Calculated properties

Within r2SCAN+rVV10, GdI3 in R-3 is found to have a bulk modulus B_0 of 12 GPa.
Sr4RhSn2O10 in P21/c was studied in r2SCAN, where its elastic shear modulus equals 67 GPa and its modulus of elasticity in tension equals 174 GPa.
Ho₃PON₄ in I4/mcm was studied in r2SCAN+rVV10, where its mass per unit volume equals 9.59 g/cm^3 and its energy above the convex hull of competing phases equals -34 meV per atom.
Within r2SCAN, a neutral O vacancy defect (Va_{O}) in CsVTeO₆ in Ima2 (O-rich chemical potentials) is found to have a defect formation energy of 1.87 eV.